First-principles data

low quartz (silica), Ge–Na defect pair (Ge_Si–Na_i), charge 0, spin 1/2, about C1 symmetry, nucleus: Ge with 4 O at 1.82 to 1.91 Å, part of the defect and with the most spin by hybrid DFT (HSE06) (remark: this charge is never the stable one) -> quadrupole coupling eQVzz/h of ⁷³Ge -45.4 MHz, field-gradient asymmetry η 0.05, net spin on the atom (in its Voronoi cell) 0.511 electrons, net s spin on the atom (in its PAW sphere) 0.212 electrons, net p spin on the atom (in its PAW sphere) 0.115 electrons, net d spin on the atom (in its PAW sphere) 0.018 electrons
m-hafnium oxide, Lu–Nb defect pair (Lu_Hf–Nb_Hf), charge +1, spin 1/2, about C1 symmetry, nucleus: O with 3 Hf at 2.03 to 2.16 Å, 2.74 Å from the atom with the most spin by r²SCAN on HSE06 geometries -> quadrupole coupling eQVzz/h of ¹⁷O -1.45 MHz, net spin on the atom (in its Voronoi cell) 0.082 electrons